{"formula": "NaCuClI", "sg": "P3m1", "case": "neutral Cl-on-I antisite, 36-atom cell", "xc": "GW (G0W0 from PBEsol)", "theoretical widest DOS gap near the Fermi level E_F [eV]": 2.659, "theoretical E_gap (HOMO-LUMO) [eV]": 2.659}
{"formula": "HfZr2NbN4", "sg": "P4/mmm", "case": "substitutional Bi impurity at the Zr site, 1/8 substitution", "xc": "AM05", "density of states within about 0.4 eV of the Fermi energy [states/eV per atom]": 0.349}
{"formula": "NbPd", "sg": "C2/m", "xc": "WC", "density of states within about 0.2 eV of the Fermi energy [states/eV per atom]": 0.796, "mean Fermi speed [10⁵ m/s]": 3.988}
{"formula": "Ag7Zn2Ga2", "sg": "Imm2", "xc": "PET-OMAD-S (machine-learned potential)", "remark": "doubtful: it relaxed to a cell whose proportions differ from the given one's by over 8%", "mean atomic volume [Å³ per atom]": 16.3}
{"formula": "Ti3TaC2N2", "sg": "R-3m", "xc": "HSE06", "remark": "doubtful: it includes the strain energy of another functional's geometry", "formation enthalpy [eV atom⁻¹]": -1.38}
{"formula": "ZrTi5Ga2C2", "sg": "Amm2", "xc": "r2SCAN+D3(BJ)-ATM", "density of states within about 0.4 eV of the Fermi energy [states/eV per atom]": 0.623, "ΔH_mix relative to Ti3GaC (Cmcm) and Zr3GaC (Cmcm) [meV atom⁻¹]": 15.27}
{"formula": "Cd2Zn3Se5", "sg": "I-4m2", "case": "(100) surface, 4.1 Å film", "xc": "r2SCAN+D3(BJ)-ATM", "conduction band minimum below the vacuum level [eV]": 3.47}
{"formula": "Sr4Pd3Au5Sn2Ge6", "sg": "Fmm2", "xc": "SG4", "theoretical energy gap [eV]": 0.00}
{"formula": "ditantalum silicide", "sg": "Pnma", "case": "substitutional Ti impurity at the Ta site (10-fold site), 1/16 substitution", "xc": "HSE06", "density of states within about 0.4 eV of the Fermi energy [states/eV per atom]": 0.268}
{"formula": "BaCuCrTe3", "sg": "P21/m", "xc": "CAM-B3LYP", "theoretical widest DOS gap near the Fermi level E_F [eV]": 2.796, "theoretical E_gap (HOMO-LUMO) [eV]": 2.796, "largest atomic spin magnetic moment [Bohr magnetons]": 3.405}
{"formula": "Zr2MnRh", "case": "(110)-oriented film, ~11 Å thick, outermost Mn replaced by Fe", "xc": "EV93", "density of states within about 0.2 eV of the Fermi energy [states/eV per atom]": 0.769}
{"formula": "zinc metasilicate", "sg": "R3m", "case": "substitutional N impurity at the O site (site 1 of 3), 16.7% N doping", "xc": "r2SCAN", "net spin magnetisation per cell [Bohr magnetons]": 1, "largest atomic spin magnetic moment [Bohr magnetons]": 0.553}
{"formula": "Cd3Hg2ZnTe6", "sg": "P1", "case": "substitutional Bi impurity at the Te site (site 6 of 6), 1/18 substitution", "xc": "MACE-MPA-0 (machine-learned potential)", "substitutional energy [eV]": 1.37}
{"formula": "ZrCuAgSi2", "sg": "F222", "xc": "SCAN", "density of states within about 0.4 eV of the Fermi energy [states/eV per atom]": 0.265}
{"formula": "Sr5CaHfO8", "sg": "Immm", "xc": "LDA", "electron effective mass m* [mₑ]": 0.45}
{"formula": "CaMgGa2Al", "case": "(100)-oriented film, ~11 Å thick, outermost Al replaced by Ge", "xc": "r2SCAN", "density of states within about 0.2 eV of the Fermi energy [states/eV per atom]": 0.380}
{"formula": "SrZn11", "sg": "I41/amd", "case": "substitutional Au impurity at the Zn site (site 1 of 3), 1/22 substitution", "xc": "PBEsol", "density of states within about 0.4 eV of the Fermi energy [states/eV per atom]": 0.206}
{"formula": "cadmium selenide", "sg": "P42/mnm", "xc": "PBEsol", "formation enthalpy [eV atom⁻¹]": -0.53, "experiment": "CdSe (α, P63mc): formation enthalpy = -141.9 kJ/mol, or -0.7353 eV/atom (298.15 K, from vapour pressure at 813-1013 K, Knudsen effusion)"}
{"formula": "MgSc2Ni", "sg": "P4/mmm", "xc": "r2SCAN", "cell parameter a [Å]": 3.167, "lattice constant c [Å]": 7.866}
{"formula": "(010) VMoAs4 surface", "sg": "Cm", "case": "6.5-Å-thick slab", "xc": "BEEF-vdW", "density of states within about 0.2 eV of the Fermi energy [states/eV per atom]": 0.450}
{"formula": "In8PAs3Sb4", "sg": "Cm", "xc": "HSE06", "theoretical E_gap (HOMO-LUMO) [eV]": 0.000}
{"formula": "ScBiS2", "sg": "C2/c", "xc": "HSEsol", "mean atomic volume [Å³ per atom]": 23.9}
{"formula": "MgLa14Bi", "sg": "P4/mmm", "case": "neutral La vacancy (site 2 of 5), 32-atom cell, from the pure elements", "xc": "MACE-MPA-0 (machine-learned potential)", "defect formation enthalpy ΔH_f [eV]": 1.53}
{"formula": "Y6CuBi2", "sg": "P31m", "xc": "PBEsol", "remark": "doubtful: two programs disagree under PBEsol", "density of states within about 0.4 eV of the Fermi energy [states/eV per atom]": 1.210}